DFT results

* Tm2Te3 [Fddd, No. 70]: r²SCAN+rVV10 mean Bader charge (Tm) 1.79 e, mean Bader charge (Te) -1.19 e
* NiPt3Ge [Pnma]: r2SCAN magnetic moment 0.00 μB per atom
* Cs3SrB2O6 [P-3m1, No. 164]: r2SCAN permittivity at 633 nm (ε1) 2.2, permittivity at 633 nm (ε2) 0.01
* ZnMgSi2O6 [C2/c, No. 15]: r²SCAN shifted to the HSE06 gap refractive index at 589 nm (at 12° from a) 1.65, refractive index at 589 nm (along b) 1.66, refractive index at 589 nm (at 33° from c) 1.69
* CrCeS3 [Pnma, No. 62]: r2SCAN electron density of states mass 0.41 m_e, effective density of conduction states at 300 K 6.6e+18 per cm³, distance to the next conduction band of its spin 0.26 eV, distance to the conduction bottom of the other spin 0.08 eV, hole mass 6.5 m_e, hole density of states mass 5.9 m_e
* RuNb2Te4 [C2/m, No. 12]: r2SCAN states at the Fermi level 0.38 per eV per atom
* Fe2Pd2Pt [Immm]: r2SCAN plasma frequency 6.04 eV, rms Fermi velocity 5.64 ×10⁵ m/s, resistivity times mean free path 9.26 ×10⁻¹⁶ Ω m², lowest plasma frequency 5.23 eV, highest plasma frequency 6.91 eV, resistivity times mean free path along best axis 6.62 ×10⁻¹⁶ Ω m²
* Sn4Sb2TeSe [Fmm2, No. 42]: r²SCAN+rVV10 permittivity at 633 nm (ε1) -15, permittivity at 633 nm (ε2) 31
* CoFrS2 [Immm, No. 71]: r²SCAN+rVV10 magnetisation 0.060 T, spin polarisation at Fermi level -1 %
* Mn3Co3Sb2O16 [P1, No. 1]: HSE06 calculated band gap 2.58 eV
* Tl3MgCd2F9 [P-3m1]: r2SCAN distance to the next valence band 0.00 eV
* OsBaTeO6 [P312, No. 149]: r2SCAN mean Bader basin volume (Ba) 26.1 Å³, mean Bader basin volume (Os) 12.1 Å³, mean Bader basin volume (Te) 9.6 Å³, mean Bader basin volume (O) 15.4 Å³